According to r2SCAN+rVV10, the (133) surface plane of orthorhombic W2Si (Fddd, #70) has a surface energy per unit area of 3.06 J/m2. According to HSE06, Bi(N3)3 (P-1) has a computed smallest direct band-gap energy Eg,dir of 3.06 eV.